Calculated properties

the reaction Ru(C2H5)Cp(CO)2(g) + 16/3 O3(g) → Ru(s) + 9 CO2(g) + 5 H2(g) was studied in ωB97M-V with measured sublimation enthalpies (remark: this method missed its lab check), where its ΔH_298K for the reaction equals -44.09 eV. Within ωB97M-V with measured sublimation enthalpies, the reaction Mo(CH2CHCHCH2)3(g) + 12 HCOOH(g) → Mo(s) + 24 CO(g) + 21 H2(g) (remark: this method missed its lab check) is found to have a ΔH_298K for the reaction of 16.58 eV.